{"formula": "Ac3Pa2N5S2", "sg": "I4/mmm", "xc": "r²SCAN", "cell volume per atom [Å³/atom]": 20.1}